First-principles data

## GeSi3 (P-4m2), K on Ge's site, an ordered alloy
DD-RSH-CAM results
remark: a charge may not be stable; this method missed its lab check on levels
zero-phonon line (ZPL) for hole capture at q = 0: 0.45 eV

## monoclinic HfO₂ (P2₁/c), Hf-site La (LaHf), net spin 1 μB at charge 0 and 0 μB at charge -1
DD-r²SCAN results
(-1/0) level relative to the valence band maximum: 1.20 eV
(-1/0) level's depth below the conduction band minimum: 5.38 eV

## rutile TiO2 with 1 Si for Ti in 8 formula units, (110) film at 0% biaxial strain, space group C2/m, the ideal rutile cell's axes a ≤ b, single domain at 0 K and fixed strain
DFT (PBEsol) results
remark: the same calculation in r2SCAN+rVV10 missed its lab check; for one orientation of the dopants; undoped rutile TiO2 comes out much too soft
smallest principal static dielectric constant εs,min: 75.9
middle eigenvalue of the static dielectric tensor: 101
static dielectric constant εs (largest principal component): 150

## InGaZnO₄ (amorphous, low density, 4.75 g/cm³), Ga atom (neighbours O at 1.95, 1.99 and 2.02 Å; H at 1.56 and 1.85 Å; nearest metal Ga at 2.94 Å; 1.56 Å from the defect) at an O vacancy holding two H (charge 0; as two H on metals; the missing O was bonded to 1 Ga and 2 Zn; nearest metals Ga at 1.8 Å, Zn at 2.0 Å, Zn at 2.8 Å, In at 2.9 Å and Ga at 3.7 Å)
r²SCAN ΔSCF results
remark: not checked against measurements; a learned potential made the glass
Ga 2p core-level binding energy shift relative to the Ga average in the defect-free film: -0.02 eV

## a-Si₃N₄ with 4.3 NH₂/nm² and 4.3 NH/nm², H2O adsorbed on a full inhibitor layer of trichloro(propyl)silane (bound by Si(nPr)Cl3 + H* → SiC3H7Cl2* + HCl; 2.6 per nm²), 1.16 nm² cell, gas at 10 Pa
transition-state theory on rev-vdW-DF2//r²SCAN+rVV10 results
remark: r2SCAN+rVV10 missed its lab check on layers' densities and losses; one patch of a glass that a learned potential made; the slab has a lower form
base-10 logarithm of the equilibrium fractional coverage of the intact adsorbate at 250 °C, without reactions: -8.4

## initially clean Ge(100)-p(2×2) with buckled dimers after adsorption of 7.8 H atoms per nm², 1.28 nm² cell
r²SCAN+rVV10 results
remark: a rebuilt layer, which a real surface needn't reach; this method missed its lab check on level shifts
Ev of the slab relative to E_vac: -4.93 eV
E_LUMO − E_vac of the slab: -3.41 eV

## CsCl-type PdCu
RPBE results
remark: not checked against measurements
ballistic conductance per unit area across the (001) plane: 0.797 ×10¹⁵ S/m²
ballistic conductance per unit area across the (110) plane: 0.696 ×10¹⁵ S/m²
ballistic conductance per unit area across the (111) plane: 0.732 ×10¹⁵ S/m²
orientation-averaged ballistic conductance per unit area: 0.738 ×10¹⁵ S/m²

## dried amorphous SiO2, with strained, exposed Si and 1.4 free OH per nm², Al atom (in CH3AlCl; bonded to C and Cl, and to O of the surface) of reacted AlMe2Cl (split into CH3AlCl (on O) and CH3 (on Si)), coverage 0.69 per nm²
r²SCAN on r²SCAN+rVV10 geometries results
remark: one small patch, and a learned potential made the glass; the surface is metastable, as it has a lower form; other products may be lower
Bader charge on Al in the ground state: 2.34 e
net Bader charge of the core-ionized aluminum atom, core-hole charge included: 2.51 e
Bader electron gain ΔN of the adsorbate in response to core ionization (overestimates the transferred charge): 0.24

## single Mn atom on freestanding 1H-phase MoSe₂ monolayer with two Se vacancies on opposite faces at nearest sites
RPBE on r²SCAN+rVV10 geometries results
remark: not checked against measurements; the top is a crossing of two electronic states; assumes that the spin changes freely
barrier to cross the sheet from its landing position: 2.06 eV

## bare W(110), ordered monolayer of the alkyne C8H6 (R-C≡CH → RCC* + ½ H2, R = phenyl), 3.54 molecules per nm², 1 per cell
optB88-vdW on rev-vdW-DF2 geometries results
remark: this kind of calculation missed its lab check; such changes were mostly too negative; noisy by about 0.05 eV
ΔWF upon coating: -0.93 eV

## hydroxylated α-Al₂O₃ (0001) facet with bridge-bonded OH at a surface concentration of 15.3/nm², N atom (in a molecule with no bond to the surface; bonded to 2 H and C; accepting an H bond from O) of intact adsorbed aniline, coverage 0.73 per nm²
HSE06 ΔSCF on r²SCAN+rVV10 geometries results
remark: not checked against measurements
N 1s XPS chemical shift vs. N bonded to 2 H and C in gas-phase aniline (C6H5NH2): -0.51 eV

## hydroxyl-terminated monoclinic-phase ZrO₂(-111) carrying 4.5 bridging OH groups per nm², after 3.0 OH groups per nm² were each replaced by one Br, 1.33 nm² cell
r²SCAN+rVV10 results
vacuum level offset between the modified and unmodified surfaces (modified minus unmodified), referenced to the bulk-like region of the slab: 1.25 eV

## 4H-SiC, vacancy–F complex (VSi–FC), 4H polytype, charge +1, spin 1, on the hexagonal site of Si and the quasi-cubic site of C, about Cs symmetry, nucleus: C with 3 Si at 1.83 Å, with the most spin, mean of 3 alike
r²SCAN on HSE06 geometries results
remark: in a test radical the isotropic part was over 25% off the all-electron value
isotropic HFCC for ¹³C: 84.1 MHz
dipolar ¹³C hyperfine coupling constant T (A∥ = a_iso + 2T): 23.8 MHz

## bare (0001) face of ruthenium, reaction Hf(NMe2)4 → Hf(NMe2)3* + NMe2* (Hf(NMe2)4 = tetrakis(dimethylamido)hafnium) at a full inhibitor layer of 1-hexyne (bound by BuCCH → C6H9* + ½ H2; 6.3 per nm²), 1.57 nm² cell, gas at 10 Pa
transition-state theory on optB88-vdW//r²SCAN+rVV10 results
remark: not checked against measurements; a structure isn't fully relaxed; a surface atom is drawn up, over an unknown barrier; from a constrained structure, not a true saddle; the final products' energy is unknown; with estimated vibrations
log₁₀ of the net reaction rate per surface site (s⁻¹) at 150 °C, side reactions ignored: -96.3
log₁₀ of the net reaction rate per surface site (s⁻¹) at 250 °C, side reactions ignored: -79.2
log₁₀ of the net reaction rate per surface site (s⁻¹) at 350 °C, side reactions ignored: -67.5

## hydrogenated a-Si containing 10 atomic percent hydrogen (represented by H₁₂Si₁₀₈), reaction Si-H + H2O → Si-OH + H2 of one molecule with one Si-H bond, at one 1.5 Å bond picked for a low transition state, with the attacked Si bonded to H at 1.50, Si at 2.32, Si at 2.37 and Si at 2.38 Å, and the leaving H to 1 Si, with the molecule beside it, before it reacts
r²SCAN+rVV10 results
remark: a learned potential made the glass; other bonds change too
Si(attacked)–H(leaving) distance: 1.50 angstrom
interatomic distance from the attacked Si center to the O of the reacting molecule: 4.33 angstrom
distance of the transferred hydrogen atom from the molecule's oxygen atom: 0.98 angstrom
separation between the leaving and transferred hydrogen atoms: 3.10 angstrom

## Mo(110), with half a layer of O in threefold hollows (2×1), C atom (bonded to 3 H and N; one of 8 alike) of intact adsorbed Zr(NMe2)4, coverage 0.89 per nm²
PBEsol ΔSCF on r²SCAN+rVV10 geometries results
remark: its lab check passed, but had no case like this; partly dissociated, with a bond stretched by over 18%
C 1s core-electron binding energy (CEBE) from EF on a scale anchored to one measured line: 285.20 eV

## O interstitial in amorphous In-Ga-Zn-O (In:Ga:Zn = 3:2:1), at a site where it rests at charge 0 as a peroxide ion, with O bonded to Ga at 1.89 Å, Ga at 2.06 Å, and O bonded to Ga at 2.08 Å, In at 2.15 Å, In at 2.34 Å
HISS results
remark: a learned potential made the glass; not checked against measurements, and a related check on crystals missed; a single hole may be bound too weakly; one site in one model
(-1/0) level's depth below the conduction band minimum: 0.82 eV
(-2/-1) level's depth below the conduction band minimum: 1.44 eV
(-1/0) level relative to the valence band maximum: 2.67 eV
(-2/-1) level relative to the valence band maximum: 2.05 eV

## HfZrO4 (Pc), C on O's site next to interstitial H, an ordered alloy, in its lowest form at each charge
DFT (r2SCAN) results
remark: not checked against measurements
lowest eigenvalue of the elastic dipole tensor in charge state +1, with the Fermi level at the VBM (positive for lattice expansion): 3.3 eV
intermediate principal value of the elastic dipole tensor (positive = expansive) for charge state +1, Fermi level at the VBM: 8.5 eV
largest principal value of the elastic dipole tensor in charge state +1 with the Fermi level at the VBM (positive for lattice expansion): 15.4 eV

## gas-phase reaction CH3CH(CH3)OH → CH3CHOH + CH3
a collision-limit estimate on r²SCAN-D4//PBE0-D3(BJ) with Lindemann falloff results
remark: not checked against measurements
log10 of the upper-bound first-order rate constant (s⁻¹) at 300 °C under 100 Pa of N₂: -10.4

## gaseous (tert-butylimido)tris(ethylmethylamido)tantalum (Ta(NtBu)(NEtMe)3), C atom (bonded to 3 H and C; C-C 1.52 Å; one of 3 alike), isolated molecule
RPBE ΔSCF on r²SCAN+rVV10 geometries results
remark: its lab check passed, but lacked some of these elements
C 1s binding energy (referenced to the vacuum level, calibrated to one measured line): 290.02 eV
C 1s binding energy shift relative to C bonded to 4 H in gas-phase CH₄: -0.82 eV

## As in place of Si at the CoSi(001) (B20) / TiN(111) (Ti-terminated) coincidence interface, one solute atom per 1.15 nm², matched at 6:15 surface cells, rotated by 0°, TiN strained by 1.5% and -2.4%
DFT (r2SCAN) results
remark: this method missed its lab check; an idealized interface, with no sites tried inside the TiN; the host has moments that may be an artifact; the interface was relaxed in a higher electronic state; the conductor would break within itself first
solute-induced change in the work of separation per solute atom in the Rice-Wang model, solute on the TiN side after fracture (negative = embrittling): -0.64 eV
change in interfacial work of separation ΔW_sep per area, solute on the TiN side after fracture: -0.09 J/m²

## carbon–yttrium neutral-atom pair in isolation, lowest electronic state found, the interaction energy over the bare nuclei's repulsion
scalar-relativistic r²SCAN results
remark: not checked against measurements
screening function φ(1.5 Å): -0.000378
screening function φ(1.6 Å): -0.00110

## cyclo[C(CH2)CCHCHCH] adsorbed on Si-terminated ZrSi2(021) (axes c < a < b)
RPBE//rev-vdW-DF2 results
remark: the same calculation in rev-vdW-DF2 missed its lab check
formation energy (reference species: CH₄(g), H₂(g)): 7.56 eV

## amorphous In-Ga-Zn oxide (In:Ga:Zn = 5:1:6), In atom (neighbours O at 2.06, 2.06, 2.14, 2.15 and 2.18 Å; nearest metal Zn at 3.18 Å; 2.43 Å from the defect) at interstitial H (charge +1; as a hydroxyl; nearest metals Zn at 2.3 Å, In at 2.4 Å, In at 2.5 Å, Zn at 2.6 Å and In at 3.0 Å)
LAK on r²SCAN geometries results
remark: such values missed their lab check, which had only other elements; a learned potential made the glass
quadrupole coupling constant C_Q of ¹¹⁵In: 168 MHz
quadrupole asymmetry parameter η: 0.65